Computed values

We ran LAK on r2SCAN geometries on a Ga atom (bonded to 4 O; 3.72 Å from the defect) at an O vacancy (charge 0; the missing O was bonded to 3 In and 1 Ga; nearest metals Ga at 1.6 Å, In at 2.0 Å, In at 2.3 Å, In at 2.7 Å and Ga at 3.4 Å) in amorphous indium-gallium oxide (3:1 In:Ga) (remark: such values missed their lab check; a learned potential made the glass; it may ionize in a larger cell; the sign means little, as η is near 1) and found that its C_Q (e²qQ/h) of ⁷¹Ga is -9.5 MHz.

We ran LAK on r2SCAN geometries on a Ga atom (bonded to 4 O at 1.81 to 1.86 Å) in amorphous In-Ga-Zn oxide (In:Ga:Zn = 1:3:6) (defect-free, quenched sample 8) (remark: such values missed their lab check; a learned potential made the glass) and found that its C_Q (e²qQ/h) of ⁷¹Ga is 17.4 MHz.

We ran LAK on r2SCAN geometries on a Ga atom (bonded to 4 O at 1.80 to 1.90 Å) (the 5th highest in coupling of 5 such) in amorphous indium-gallium oxide (1:2 In:Ga) (defect-free, quenched sample 6) (remark: such values missed their lab check; a learned potential made the glass) and found that its C_Q (e²qQ/h) of ⁷¹Ga is -20.5 MHz.

When a Ga atom (neighbours O at 1.83, 1.90 and 1.93 Å; H at 1.54 Å; nearest metal Zn at 2.82 Å; 1.54 Å from the defect) at an O vacancy holding one H (charge +1; as H on metal; the missing O was bonded to 1 In and 2 Ga; nearest metals Ga at 1.7 Å, In at 2.7 Å, Ga at 2.9 Å, Ga at 3.0 Å and Zn at 3.1 Å) in amorphous In-Ga-Zn oxide (In:Ga:Zn = 1:2:1) is calculated with LAK on r2SCAN geometries (remark: such values missed their lab check; a learned potential made the glass), the C_Q (e²qQ/h) of ⁷¹Ga is -32.4 MHz and the electric-field-gradient (EFG) asymmetry η is 0.60.

When a Ga atom (bonded to 5 O at 1.83 to 2.21 Å) in amorphous In-Ga-Zn oxide (In:Ga:Zn = 1:3:2) (defect-free, quenched sample 6) is calculated with LAK on r2SCAN geometries (remark: such values missed their lab check; a learned potential made the glass), the C_Q (e²qQ/h) of ⁷¹Ga is 11.5 MHz.

We ran LAK on r2SCAN geometries on a Ga atom (bonded to 4 O; 3.17 Å from the defect) at interstitial H (charge -1; as a hydroxyl; nearest metals Zn at 2.4 Å, Zn at 2.5 Å, Ga at 2.9 Å, Ga at 3.2 Å and In at 3.3 Å) in amorphous 3:1:2 indium-gallium-zinc oxide (remark: such values missed their lab check; a learned potential made the glass; it may ionize in a larger cell; metals trap two of the electrons, and in HSE06 such forms are almost never as stable as charge +1; includes a lasting rearrangement of the glass) and found that its C_Q (e²qQ/h) of ⁷¹Ga is 20.1 MHz.

When a Ga atom (bonded to 4 O; 3.23 Å from the defect) at an O vacancy (charge +2; the missing O was bonded to 1 In and 2 Ga; nearest metals Ga at 2.1 Å, Ga at 2.2 Å, In at 2.3 Å, Ga at 3.2 Å and In at 3.5 Å) in amorphous indium-gallium oxide (2:1 In:Ga) is calculated with HSE06 on r2SCAN geometries (remark: such values missed their lab check; a learned potential made the glass), the C_Q (e²qQ/h) of ⁷¹Ga is 18.9 MHz.

We ran HSE06 on r2SCAN geometries on a Ga atom (bonded to 5 O; 2.14 Å from the defect) at an O vacancy (charge +2; the missing O was bonded to 3 Ga; nearest metals Ga at 1.8 Å, Ga at 2.1 Å, Ga at 2.4 Å, Ga at 2.8 Å and Ga at 3.3 Å) in amorphous Ga2O3 (remark: such values missed their lab check; a learned potential made the glass; the structure isn't a minimum in HSE06; includes a lasting rearrangement of the glass) and found that its C_Q (e²qQ/h) of ⁷¹Ga is 13.1 MHz.